Simulation summary

compound & system & theory & remark & result \\
\hline
O vacancy with added H near the amorphous ZrO$_{2}$/amorphous Al$_{2}$O$_{3}$ interface & 5.4 Å into the amorphous ZrO2 from interface 1 & r2SCAN & one site in one model; a lower structure may be missing; the passivant doesn't stay bonded at the defect; not checked against measurements & binding energy of H relative to a free H atom (positive if bound), charge state +2 before and after binding 1.44 eV \\
amorphous indium gallium zinc oxide with an atomic ratio of In:Ga:Zn = 4:1:1 & Zn atom (bonded to 4 O; 3.98 Å from the defect) at an O vacancy with one H 2.9 Å away (charge -1; as H on metal; the missing O was bonded to 3 In and 1 Zn; the metals nearest to the vacant site are In at 1.9 Å, In at 2.1 Å, Zn at 2.2 Å, In at 2.2 Å and In at 3.6 Å) & r2SCAN & not checked against measurements; a learned potential made the glass; it may ionize in a larger cell; metals trap two of the electrons, and in HSE06 such forms are almost never as stable as charge +1; without the cell's charged background, about 0.2 eV higher per unit of positive charge; with the core hole its sign may differ & Zn 1s binding energy shift without final-state effects, relative to the Zn average in the defect-free film -0.10 eV; initial-state ΔBE(Zn 1s) vs. the same atom without the defect -0.04 eV \\